Formula	Space group	System	Method	Theoretical energy gap [eV]	experiment
Sr4Hf0.714Ti2.286O10	I4/mmm	random alloy	HSE06	3.6	-
Co2O(PO4)	I41/amd	-	r2SCAN	0.0	-
CaLaCu	I4mm	-	r2SCAN+rVV10	0.0	-
alpha-NiMoO₄	-	-	r2SCAN+U	3.1	optical gap = 2.81 eV (powder, UV-Vis diffuse reflectance)
Cu₂CdSnTe₂.₅S₁.₅	I-42m	configurationally random alloy	HSE06	0.7	-
CdSe₀.₉Te₀.₁	P6₃mc	configurationally random alloy	HSE06	1.5	-
L21 Ni₂MnSb	-	-	r2SCAN	0.0	-
BN₀.₉₂₃As₀.₀₇₇	F-43m	configurationally random alloy	HSE06	3.9	-